We ran r²SCAN on Al1 Co2 (No. 63) and found that its permittivity at 633 nm (ε1) is -3.3 and its permittivity at 633 nm (ε2) is 15. We ran r²SCAN on Co1 In1 La2 Zn1 (No. 123) and found that its magnetic moment is 0.00 μB/atom. We ran r2SCAN+rVV10 on BiP (bismuth monophosphide) (No. 12) and found that its permittivity at 633 nm (ε1) is 8.5 and its permittivity at 633 nm (ε2) is 19. We ran r²SCAN on Sr3YSn12 (P4/mmm) and found that its bulk modulus is 49 GPa. When Br3 H2 Sc1 (No. 194) is calculated with HSE06, the calculated least direct gap is 3.02 eV and the calculated band gap with spin-orbit coupling is 3.02 eV. We ran r²SCAN on Zr4CuN2 (Cmcm) (remark: metallic, and in good metals electrons carry most of the heat) and found that its bulk over shear modulus is 1.74, its longitudinal sound speed is 6.70 km/s, its transverse sound speed is 3.83 km/s, its mean sound speed is 4.25 km/s, its Debye temperature is 510 K and its minimum lattice thermal conductivity is 1.3 W/(m K). We ran HSE06 on Ba3 Cr4 F20 Na2 (No. 14) and found that its calculated least direct gap is 5.48 eV. We ran r²SCAN on HfOS (P213) and found that its shear modulus is 64.8 GPa, its Young's modulus is 170 GPa, its Poisson ratio is 0.31, its density is 8.21 g/cm³, its hydrostatic bulk modulus is 151 GPa and its universal anisotropy index is 0.00. When Ti4RhC2Se (P-6m2) is calculated with r²SCAN, the reflectance (450 nm) is 44 %, the reflectance (550 nm) is 50 %, the reflectance (633 nm) is 47 % and the reflectance (650 nm) is 47 %. We ran r²SCAN on Cu4 Mg1 Zn1 (No. 216) and found that its nearest neighbours (Cu–Cu) is 2.42 Å, its nearest neighbours (Cu–Zn) is 2.84 Å and its nearest neighbours (Mg–Cu) is 2.84 Å. We ran r²SCAN on Sb2 Zn1 Zr6 (No. 189) and found that its elastic constant (C11) is 210 GPa, its elastic constant (C12) is 80.2 GPa, its elastic constant (C13) is 78.0 GPa, its elastic constant (C33) is 162 GPa and its elastic constant (C44) is 75.9 GPa. When La3 Pt4 Zn4 (No. 71) is calculated with r²SCAN, the formation energy is -0.96 eV/atom.